Ta2N in P-31m, Cu impurity, rich limits set by the pure elements or spontaneous vacancies, ignoring other compounds by optB86b-vdW on r2SCAN geometries (remark: the same calculation in r2SCAN missed its lab check) -> equilibrium activation energy for diffusion by the Ta vacancy mechanism, relative to its most stable site (Ta-rich limit) 5.73 eV, equilibrium activation energy for diffusion by the Ta vacancy mechanism, relative to its most stable site (N-rich limit) 4.18 eV
TaSi2 in P6_222, Co impurity, rich limits set by the pure elements or spontaneous vacancies, ignoring other compounds by optB86b-vdW on r2SCAN geometries (remark: the same calculation in r2SCAN missed its lab check; this route is in doubt) -> equilibrium activation energy for diffusion by the Ta vacancy mechanism, relative to its most stable site (Ta-rich limit) 9.69 eV, equilibrium activation energy for diffusion by the Ta vacancy mechanism, relative to its most stable site (Si-rich limit) 6.61 eV